{"compound": "hexagonal Ni7Sn", "space_group": "P-6m2", "method": "PBEsol", "V/N [Å³ per atom]": 11.4}